First-principles data

PBE predicts that the (11-20) surface of VWCN [R3m] (7.5 Å film) has a WF of 4.23 eV.
PBE predicts that a (101)-oriented surface of Ni$_2$BaP$_2$ [I4/mmm] (film thickness 3.8 Å) has a WF of 4.35 eV.